Computed values

cubic BiTe (bismuth monotelluride) (F$\bar{4}$3m); RPA@r2SCAN; ΔE relative to the B1 phase: 366.6 meV/atom